{"formula": "orthorhombic Ga3IrY4", "sg": "#25", "xc": "r2SCAN", "permittivity at 633 nm (ε1)": -0.84, "permittivity at 633 nm (ε2)": 18}
{"formula": "tetragonal FeZrSi", "sg": "#129", "xc": "r2SCAN", "permittivity at 633 nm (ε1)": -0.13, "permittivity at 633 nm (ε2)": 19}
{"formula": "orthorhombic Al3Zr2Sc3", "sg": "#71", "xc": "r2SCAN", "permittivity at 633 nm (ε1)": -2.7, "permittivity at 633 nm (ε2)": 23}
{"formula": "rhombohedral Pt4Pr3", "sg": "#148", "xc": "r2SCAN", "permittivity at 633 nm (ε1)": 1.5, "permittivity at 633 nm (ε2)": 23}
{"formula": "tetragonal Ni4Co4Fe", "sg": "#139", "xc": "r2SCAN", "permittivity at 633 nm (ε1)": -9.7, "permittivity at 633 nm (ε2)": 23}
{"formula": "orthorhombic Au2MgSc3", "sg": "#26", "xc": "r2SCAN", "permittivity at 633 nm (ε1)": -0.29, "permittivity at 633 nm (ε2)": 14}
{"formula": "hexagonal Nb3C2P", "sg": "#194", "xc": "r2SCAN", "permittivity at 633 nm (ε1)": -3.8, "permittivity at 633 nm (ε2)": 25}
{"formula": "orthorhombic AgBa2GeSi2", "sg": "#69", "xc": "r2SCAN", "permittivity at 633 nm (ε1)": 8.9, "permittivity at 633 nm (ε2)": 14}
{"formula": "orthorhombic dicobalt phosphide", "xc": "r2SCAN", "permittivity at 633 nm (ε1)": 7.5, "permittivity at 633 nm (ε2)": 22}
{"formula": "Y2CoRh", "sg": "P4/mmm", "xc": "r2SCAN", "permittivity at 633 nm (ε1)": 2.1, "permittivity at 633 nm (ε2)": 15}
{"formula": "tetragonal Au8Rh", "sg": "#139", "xc": "r2SCAN", "permittivity at 633 nm (ε1)": -12, "permittivity at 633 nm (ε2)": 15}
{"formula": "rhombohedral Pt4PdSe8", "sg": "#166", "xc": "r2SCAN", "permittivity at 633 nm (ε1)": 6.1, "permittivity at 633 nm (ε2)": 16}
{"formula": "cubic AlRuCoV", "sg": "#216", "xc": "r2SCAN", "permittivity at 633 nm (ε1)": 30, "permittivity at 633 nm (ε2)": 26}
{"formula": "monoclinic ZnRh2Ni2", "sg": "#12", "xc": "r2SCAN", "permittivity at 633 nm (ε1)": -15, "permittivity at 633 nm (ε2)": 32}
{"formula": "rhombohedral Ni2Ac2Br", "sg": "#166", "xc": "r2SCAN+rVV10", "permittivity at 633 nm (ε1)": -0.14, "permittivity at 633 nm (ε2)": 12}
{"formula": "Co2Sn5", "sg": "C2/c", "xc": "r2SCAN", "permittivity at 633 nm (ε1)": 9.1, "permittivity at 633 nm (ε2)": 30}